First-principles data

With r2SCAN+rVV10, we obtain for (cyclopentadienyl)trimethoxohafnium adsorbed on a full inhibitor layer of aniline (bound by aniline + OH* → C6H6N* + H2O; 4.2 per nm²) on amorphous HfO₂ film surface with an areal OH density of 6.7/nm² (1.19 nm² surface unit cell) (remark: not checked against measurements; one patch of a glass that a learned potential made) an E_ads of the molecule (negative = bound) of -0.73 eV.
With rev-vdW-DF2//r2SCAN+rVV10, we obtain for tris(acetylacetonato)ruthenium adsorbed on a full inhibitor layer of bis(dimethylamino)dimethylsilane (bound by SiMe2(NMe2)2 → SiC6H17N2* + ½ H2; 1.9 per nm²), less one molecule per cell, on clean Ru(0001) (1.57 nm² surface unit cell) (remark: not checked against measurements; it binds more strongly between the inhibitors) an E_ads of the molecule (negative = bound) of -1.19 eV.